Computed values

r²SCAN+D4 run on β-Ga2O3, (100)-plane biaxial strain: +2.4% (remark: without LO-TO splitting) finished: maximum zone-center phonon frequency (no LO-TO splitting) = 744 cm^-1 [experiment: unstrained Ga2O3 (β, C2/m): highest zone-centre phonon = 763 cm⁻¹ (298 K, Ag(10), highest Raman-active mode)]
PET-OMat-S (machine-learned potential) run on tetragonal Ti3Co2Cu (space group P4/mmm, tetragonal), (001)-plane biaxial strain: -3% (remark: without LO-TO splitting) finished: maximum zone-center phonon frequency (no LO-TO splitting) = 285 cm^-1
GFN1-xTB (tight binding) run on rhombohedral B4P2AsSb (space group R3m, rhombohedral) (remark: without LO-TO splitting) finished: maximum zone-center phonon frequency (no LO-TO splitting) = 773 cm^-1
GFN1-xTB (tight binding) run on rhombohedral ordered Sn0.3Ge0.1Si0.6 (space group R3m, rhombohedral) (remark: without LO-TO splitting) finished: maximum zone-center phonon frequency (no LO-TO splitting) = 451 cm^-1
PET-MAD-S 1.6+D3(BJ) (machine-learned potential) run on rhombohedral ordered Sc0.5In0.5N (space group R3m, rhombohedral) (remark: without LO-TO splitting) finished: maximum zone-center phonon frequency (no LO-TO splitting) = 584 cm^-1
DFT-PBEsol run on NaLiCdTiO4 (space group I-4), -1.5% biaxial strain in the (001) plane (remark: without LO-TO splitting) finished: maximum zone-center phonon frequency (no LO-TO splitting) = 726 cm^-1
MACE-MPA-0 (machine-learned potential) run on tetragonal Y4AgZn (space group P4/mmm, tetragonal) (remark: without LO-TO splitting) finished: maximum zone-center phonon frequency (no LO-TO splitting) = 134 cm^-1
Stillinger-Weber (force field) run on tetragonal ordered CdS0.8Te0.2 (space group I-4, tetragonal) (remark: without LO-TO splitting) finished: maximum zone-center phonon frequency (no LO-TO splitting) = 372 cm^-1